Computed values

formula & symmetry & case & theory & ΔH$_{f}$ [eV atom⁻¹] \\
\hline
Rb5Fe3Cl12 & Fmm2 & - & r2SCAN+U+rVV10 & -1.7 \\
WMo$_{2}$Si$_{6}$ & Fmmm, orthorhombic & no spin & DFT-r2SCAN & -0.4 \\